DFT results

r2SCAN with HSE06 band edges gives a Na substitutional on Ba in witherite (barium carbonate) (remark: further charges may be stable) a ZPL (e⁻ capture at q = 0) of 4.50 eV, a lattice relaxation energy for electron capture by the 0 charge state of 1.14 eV, an average vibrational quantum for electron capture by a centre of charge 0 of 69 meV, a classical barrier for nonradiative electron capture in the 0 charge state of 2.48 eV, an emission peak energy for radiative electron capture in charge state 0 of 3.36 eV and a PL band width W(300 K) for electron capture by the 0 state of 0.71 eV.